Calculated properties

Crystal, Space group, System, Theory, Result, measured
TaTiSi, P3m1, -, GGA-PBEsol, (ρλ)_ab 8.047 10⁻¹⁶ Ω m²; ρλ along the c-axis 39.96 10⁻¹⁶ Ω m², -
Ag1 Li1, "P-6m2, hexagonal", keeping the LiPt lattice, GGA-PBE, (ρλ)_ab 7.915 10⁻¹⁶ Ω m²; ρλ along the c-axis 9.943 10⁻¹⁶ Ω m², -
hafnium metal (Hf), "P6/mmm, hexagonal", -, GGA-PBEsol, (ρλ)_ab 12.71 10⁻¹⁶ Ω m²; VRH Poisson's ratio 0.266; aggregate compressional wave velocity VP 3.801 km s⁻¹; polycrystalline transverse sound velocity 2.147 km s⁻¹; Debye temperature (elastic) 256.2 K, "Hf (P63/mmc): Poisson's ratio 0.26 (293 K), longitudinal speed of sound 3840 m/s (polycrystal), Debye temperature 261 K; Hf (hcp, P63/mmc): transverse speed of sound 2000 m/s, or 2 km/s"
Al1 Mo1 Rh1 Ru1, "P4mm, tetragonal", keeping the NbRuRhAl lattice, r²SCAN, (ρλ)_ab 7.985 10⁻¹⁶ Ω m²; ρλ along the c-axis 12.66 10⁻¹⁶ Ω m², -
AuCu3-type YIn3, "Pm-3m, cubic", "(001) biaxial strain, ε∥ = +1.5%, ε⊥ = 0", GGA-PBEsol, (ρλ)_ab 11.93 10⁻¹⁶ Ω m²; ρλ along the c-axis 10.19 10⁻¹⁶ Ω m²; strain energy 4.987 meV/atom; average in-plane stress (tensile positive) 2.142 GPa, -
C11b TaNi2, -, -, r²SCAN, (ρλ)_ab 12.24 10⁻¹⁶ Ω m²; ρλ along the c-axis 16.18 10⁻¹⁶ Ω m², -
Ir1 Pt3, "P-6m2, hexagonal", -, r²SCAN, (ρλ)_ab 4.456 10⁻¹⁶ Ω m²; ρλ along the c-axis 6.420 10⁻¹⁶ Ω m², -
3C-metallic silver, -, "(001) biaxial strain, ε = -3%", PBE+D3(BJ), (ρλ)_ab 8.367 10⁻¹⁶ Ω m²; ρλ along the c-axis 8.255 10⁻¹⁶ Ω m²; average in-plane stress (tensile positive) -3.566 GPa, -
δ-titanium(II) hydride, "Fm-3m, cubic", "(001) biaxial strain, ε = +1%", AM05, (ρλ)_ab 12.61 10⁻¹⁶ Ω m²; ρλ along the c-axis 13.25 10⁻¹⁶ Ω m², -
MoTa2C3, P-3m1, -, GGA-PBEsol, (ρλ)_ab 8.038 10⁻¹⁶ Ω m²; ρλ along the c-axis 8.277 10⁻¹⁶ Ω m²; VRH Poisson's ratio 0.248; aggregate compressional wave velocity VP 7.008 km s⁻¹; polycrystalline transverse sound velocity 4.057 km s⁻¹; Debye temperature (elastic) 608.8 K, -
tetragonal hafnium(II) hydride, -, -, DFT-LDA, (ρλ)_ab 18.79 10⁻¹⁶ Ω m²; ρλ along the c-axis 17.61 10⁻¹⁶ Ω m², -
HfVWC2, R3m, -, GGA-PBEsol, (ρλ)_ab 15.48 10⁻¹⁶ Ω m²; ρλ along the c-axis 15.53 10⁻¹⁶ Ω m²; VRH Poisson's ratio 0.245; aggregate compressional wave velocity VP 6.119 km s⁻¹; polycrystalline transverse sound velocity 3.554 km s⁻¹; Debye temperature (elastic) 515.7 K, -
Cu1 Nb1 Rh1 Ru1, "P4mm, tetragonal", -, r²SCAN, (ρλ)_ab 12.53 10⁻¹⁶ Ω m²; ρλ along the c-axis 23.14 10⁻¹⁶ Ω m², -
C1 Ti1 V1, "R3m, rhombohedral", -, r²SCAN, (ρλ)_ab 10.11 10⁻¹⁶ Ω m²; ρλ along the c-axis 7.676 10⁻¹⁶ Ω m², -
Cu2 La1, "P6/mmm, hexagonal", -, GGA-PBEsol, (ρλ)_ab 9.622 10⁻¹⁶ Ω m²; ρλ along the c-axis 15.35 10⁻¹⁶ Ω m², -
B1 V2, "P-3m1, trigonal", keeping the CV2 lattice, r²SCAN, (ρλ)_ab 7.177 10⁻¹⁶ Ω m²; ρλ along the c-axis 15.82 10⁻¹⁶ Ω m², -
tetragonal LaC2, I4/mmm, at 12 GPa, GGA-PBEsol, (ρλ)_ab 12.99 10⁻¹⁶ Ω m²; ρλ along the c-axis 9.032 10⁻¹⁶ Ω m², -
Cd1 Ti1, "P4/nmm, tetragonal", "(001) biaxial strain, ε∥ = +3%, ε⊥ = 0", r²SCAN, (ρλ)_ab 15.07 10⁻¹⁶ Ω m²; ρλ along the c-axis 18.68 10⁻¹⁶ Ω m²; average in-plane stress (tensile positive) 5.618 GPa, -
rock-salt scandium monosulphide, "Fm-3m, cubic", +0.8% uniaxial deformation along [001], GGA-PBEsol, (ρλ)_ab 8.340 10⁻¹⁶ Ω m²; ρλ along the c-axis 8.478 10⁻¹⁶ Ω m²; strain energy 0.822 meV/atom; stress along the uniaxial loading direction (positive for tension) 1.930 GPa, -
palladium ditelluride (PdTe2), "P-3m1, trigonal", -, GGA-PBE, (ρλ)_ab 13.03 10⁻¹⁶ Ω m²; ρλ along the c-axis 15.16 10⁻¹⁶ Ω m², -
face-centered cubic aluminium, -, "under uniaxial strain of +2% in the [001] direction, other dimensions fixed", vdW-DF, (ρλ)_ab 5.085 10⁻¹⁶ Ω m²; ρλ along the c-axis 4.969 10⁻¹⁶ Ω m²; strain energy 2.658 meV/atom; stress along the uniaxial loading direction (positive for tension) 1.996 GPa, -
rock-salt yttrium monosulphide, "Fm-3m, cubic", "(001) biaxial strain, ε = -0.8%", r²SCAN, (ρλ)_ab 9.827 10⁻¹⁶ Ω m²; ρλ along the c-axis 10.20 10⁻¹⁶ Ω m²; strain energy 2.276 meV/atom; average in-plane stress (tensile positive) -2.224 GPa, -
alpha-titanium, -, -, PW91, (ρλ)_ab 12.71 10⁻¹⁶ Ω m²; ρλ along the c-axis 10.09 10⁻¹⁶ Ω m², -
Ti1 W3, "P4/mmm, tetragonal", -, GGA-PBEsol, (ρλ)_ab 6.675 10⁻¹⁶ Ω m²; ρλ along the c-axis 7.478 10⁻¹⁶ Ω m², -